We ran a collision-limit estimate on ωB97M(2)//PBE0-D3(BJ) on the gas-phase reaction ScCl3(py) → ScCl3 + pyridine (py: pyridine) (remark: not checked against measurements) and found that its log10 k∞ (s⁻¹), upper bound, 200 °C is -1.7, its log10 k∞ (s⁻¹), upper bound, 300 °C is 1.6 and its log10 k∞ (s⁻¹), upper bound, 400 °C is 4.0.
We ran RPBE on r²SCAN geometries on the (111) planar fault of intrinsic type in a random face-centered cubic Ag0.917Cu0.083 alloy (no segregation) (remark: the same calculation in r2SCAN missed its lab check) and found that its stacking fault energy (SFE) is 12.3 mJ/m².
We ran harmonic transition-state theory on optB88-vdW//rev-vdW-DF2 on the reaction CH2CHC(O)CHCHCCH* + O* → CHCHC(O)CHCHCCH* + OH* on Mo(110) (remark: the same calculation in rev-vdW-DF2 missed its lab check on barriers) and found that its 200 °C forward rate constant per site at unit coverages, log10(k/s⁻¹) is -2.4, its 300 °C forward rate constant per site at unit coverages, log10(k/s⁻¹) is 0.3, its 400 °C forward rate constant per site at unit coverages, log10(k/s⁻¹) is 2.2 and its log10 kb (s⁻¹ per site, unit coverages) at 300 °C is 5.3.
When Na on Ti's site in cubic SrTiO3 [Pm-3m] is calculated with r2SCAN, the nearest-neighbour Na–O distance, charge state -1 is 2.04 Å, the Na off-site displacement, q = -1 is 0.17 Å, the nearest-neighbour Na–O distance, charge state -2 is 2.12 Å, the Na off-site displacement, q = -2 is 0.02 Å, the nearest-neighbour Na–O distance, charge state -3 is 2.12 Å and the Na off-site displacement, q = -3 is 0.00 Å.
When 2,2,6,6-tetramethyl-3,5-heptanedione (enol) adsorbed on bare W(110) (1.48 nm² cell) is calculated with r²SCAN+rVV10, the molecular adsorption energy, E(surface + molecule) − E(surface) − E(molecule) is -3.15 eV.
When TaCr2 [Fd-3m] (r2SCAN structure) is calculated with PBEsol + Boltzmann transport with a constant mean free path (remark: the same calculation in r2SCAN missed its lab check), the apparent charge-carrier density from the modulus of the mean Hall constant at 295 K is 6.90 ×10²² cm⁻³ and the Hall mobility per nm of mean free path at 295 K is 0.899 cm²/Vs.
We ran HSE06 on r²SCAN geometries on a Zn atom (bonded to 4 O at 1.93 to 2.01 Å) in low-density amorphous structure of InGaZnO4 at 5.24 grams per cubic centimetre (defect-free quenched configuration #5) (remark: such values missed their lab check; a learned potential made the glass; the sign means little, as η is near 1) and found that its zinc-67 quadrupolar coupling C_Q is 10.9 MHz.
We ran r²SCAN+rVV10 on the reaction Si-O + HBr → Si-Br + H-O of one molecule with one Si-O bond in carbon-doped oxide (SiCOH) with one CH3 per Si (amorphous Si22C22O33H66 model) (at one 1.64 Å bond picked for a low transition state, with the attacked Si bonded to O at 1.61, O at 1.64, O at 1.64 and C at 1.84 Å, and the leaving O to 2 Si at an angle of 127° to the bond) (remark: the glass is a bond-switching model; rough, as the saddle's unstable mode wasn't resolved) and found that its change in zero-point energy from the isolated gas molecule and empty glass to the transition state is 0.13 eV.